- Na3AgPd2Te4 in Pmn21, #31: r2SCAN+rVV10 total magnetic moment per atom 0.0 μB/atom
- NiPd2Cu in Fm-3m, #225: r2SCAN total magnetic moment per atom 0.3 μB/atom